DFT results

According to GGA-PBE, N substituting for O (site 3 of 6) in MgZn5O6 [P3m1] (5.56% N) has a total spin magnetic moment of the cell of 1 μ_B and a maximum local spin moment of 0.450 μ_B.

At the LAK level, a neutral Ge vacancy defect in Ge$_3$N$_4$ [No. 220] (28-atom cell) shows a total spin magnetic moment of the cell of 4 μ_B and a maximum local spin moment of 0.587 μ_B.

At the PBE+D3(BJ) level, Si at the Ga position in ordered In$_{0.5}$Ga$_{0.5}$Se [No. 187] (1 in 8) (remark: doubtful) shows a total spin magnetic moment of the cell of 0.104 μ_B and a maximum local spin moment of 0.009 μ_B.

According to LAK, a neutral Si vacancy defect (site 1 of 2) in SiO$_2$ [No. 2] (36-atom cell) has a total spin magnetic moment of the cell of 4 μ_B.

According to GGA-PBE, neutral interstitial Cs in B2 CsH (32-atom cell) has a total spin magnetic moment of the cell of 0.955 μ_B and a maximum local spin moment of 0.036 μ_B.

According to PBE+D3, Cd at the In position (site 1 of 4) in In$_2$GaN$_3$ [No. 156] (25% Cd) (remark: doubtful: a missing or small moment may come from starting with too little spin, or none) has a total spin magnetic moment of the cell of 0.000 μ_B and a maximum local spin moment of 0.000 μ_B.

At the r²SCAN level, a neutral Rb vacancy defect (site 1 of 2) in Rb$_2$CaSnCl$_6$ [No. 146] (30-atom cell) shows a total spin magnetic moment of the cell of 1 μ_B and a maximum local spin moment of 0.319 μ_B.

At the GGA-PBE level, N at the O position (site 3 of 3) in Pb$_2$ZrGeO$_6$ [No. 107] (16.7% N) shows a total spin magnetic moment of the cell of 0.929 μ_B and a maximum local spin moment of 0.793 μ_B.

According to PBE+D4, a neutral Ga vacancy in GaAlS3 [P-1] (30-atom cell) has a total spin magnetic moment of the cell of 1 μ_B and a maximum local spin moment of 0.510 μ_B.

At the GGA-PBE level, C at the N position (site 6 of 6) in YGa$_4$AlN$_6$ [No. 156] (16.7% C) (remark: doubtful) shows a total spin magnetic moment of the cell of 0.120 μ_B and a maximum local spin moment of 0.031 μ_B.

According to GGA-PBE, Sr substituting for Na in Na6S2O8FCl [Fm-3m] (1 in 12) (remark: doubtful) has a total spin magnetic moment of the cell of 0.210 μ_B and a maximum local spin moment of 0.072 μ_B.

According to GGA-PBEsol, N at the O position in BaWO$_4$ [No. 15] (1 in 16) (remark: doubtful: it relaxed to a cell whose proportions differ from the given one's by over 8%) has a total spin magnetic moment of the cell of 1 μ_B and a maximum local spin moment of 0.475 μ_B.

At the DFT-LDA level, Al substituting for Ge in GeSi2O6 [C2] (1 in 4) (remark: doubtful) shows a total spin magnetic moment of the cell of 0.000 μ_B and a maximum local spin moment of 0.000 μ_B.

According to optB86b-vdW+U, Si at the Ga position (next to 6 Gd and 3 Mg) in MgGdGa [No. 189] (16.7% Si) has a total spin magnetic moment of the cell of 42.99 μ_B and a maximum local spin moment of 6.930 μ_B.

According to DFT-LDA, Ta at the W position (site 1 of 2) in ordered W$_{0.75}$Mo$_{0.25}$S$_2$ [No. 187] (11.1% Ta) (remark: doubtful) has a total spin magnetic moment of the cell of 0.090 μ_B and a maximum local spin moment of 0.016 μ_B.

According to DFT-LDA, Fe at the Hf position in HfSnS$_4$ [No. 164] (1 in 4) has a total spin magnetic moment of the cell of 2 μ_B and a maximum local spin moment of 1.820 μ_B.